{"compound": "LaYV2O8 (lanthanum yttrium vanadium oxide)", "space_group": "I-4", "system": "-2% biaxial strain in the (100) plane", "method": "r2SCAN meta-GGA", "static dielectric constant ε0": 16.5}
{"compound": "CsGeSe3", "space_group": "P-1", "system": "on the lattice of CsSnSe3", "method": "DFT (PBEsol)", "remark": "doubtful", "static dielectric constant ε0": 13.4}